r2SCAN+rVV10 run on RbBiS2 (space group R-3m) finished: bulk modulus = 44 GPa
DFT-r2SCAN run on Cu2MoSe4 (space group I-42m) finished: bulk modulus = 22 GPa
DFT-r2SCAN run on Sr2BeN2 (space group I4/mmm) finished: bulk modulus = 77 GPa
DFT-r2SCAN run on MgTi5N6 (space group C2/m) finished: bulk modulus = 275 GPa
DFT-r2SCAN run on Y4Co3Ga16 (space group P4/mmm) finished: bulk modulus = 97 GPa
r2SCAN+rVV10 run on SrPaCl6 (space group R-3) finished: bulk modulus = 18 GPa
DFT-r2SCAN run on Nb2C (space group Pbcn) finished: bulk modulus = 248 GPa
DFT-r2SCAN run on Co4Ga3Sn (space group R-3m) finished: bulk modulus = 165 GPa
DFT-r2SCAN run on Dy3Co3Cu (space group Cmcm) finished: bulk modulus = 90 GPa
r2SCAN+rVV10 run on Ge2Te3 (space group P-31m) finished: bulk modulus = 32 GPa
r2SCAN+rVV10 run on half-Heusler ErPdSb finished: bulk modulus = 104 GPa
r2SCAN+rVV10 run on RbSrI3 (space group Cmcm) finished: bulk modulus = 16 GPa
DFT-r2SCAN run on AlSbO4 (space group Cmmm) finished: bulk modulus = 226 GPa
DFT-r2SCAN run on Zr5TiN6 (space group C2/m) finished: bulk modulus = 263 GPa
r2SCAN+rVV10 run on Pb3SnTe4 (space group P4/mmm) finished: bulk modulus = 45 GPa
DFT-r2SCAN run on CaAl2As2O7 (space group R32) finished: bulk modulus = 75 GPa
DFT-r2SCAN run on Fe2Ir3 (space group I4/mmm) finished: bulk modulus = 264 GPa
DFT-r2SCAN run on FeCo2Sn3 (space group Pmma) finished: bulk modulus = 102 GPa
r2SCAN+rVV10 run on ThAsTe (space group P4/nmm) finished: bulk modulus = 82 GPa
r2SCAN+rVV10 run on Cd5Te4Se (space group I-4) finished: bulk modulus = 45 GPa
DFT-r2SCAN run on Ta2CrB2 (space group P4/mbm) finished: bulk modulus = 295 GPa
DFT-r2SCAN run on Fe3CoAl4 (space group P4/mmm) finished: bulk modulus = 146 GPa
DFT-r2SCAN run on Fe7Al3 (space group C2/m) finished: bulk modulus = 150 GPa
DFT-r2SCAN run on EuTl3 (space group P63/mmc) finished: bulk modulus = 37 GPa
DFT-r2SCAN run on LiPN2 (space group I-42d) finished: bulk modulus = 145 GPa
r2SCAN+rVV10 run on Ga2MoO6 (space group P42/mnm) finished: bulk modulus = 226 GPa
r2SCAN+U run on Pb2MnReO6 (space group I4mm) finished: bulk modulus = 75 GPa
DFT-r2SCAN run on Fe3PdN (space group Pm-3m) finished: bulk modulus = 206 GPa
r2SCAN+rVV10 run on CsBiO2 (space group C2/c) finished: bulk modulus = 27 GPa
DFT-r2SCAN run on Hf4CoAg (space group P4/mmm) finished: bulk modulus = 125 GPa
DFT-r2SCAN run on Ca4P6O19 (space group P-1) finished: bulk modulus = 69 GPa
DFT-r2SCAN run on Ca2BeN2 (space group C2/m) finished: bulk modulus = 71 GPa